Calculated properties

## hydroxylated wurtzite ZnO(0001) surface with a bridging OH density of 5.6 nm⁻², reaction OH* + EtSH → SEt* + H2O (surface group's replacement), in-plane supercell area 1.08 nm²
r2SCAN+rVV10 results
remark: not checked against measurements; the polar slab has an unscreened field; the product isn't quite the equation's
reaction energy (from the separated reactants to the separated products): -0.69 eV
reaction energy (from the separated reactants to the adsorbed products, before desorption): -1.76 eV
desorption energy of the gaseous product: 1.07 eV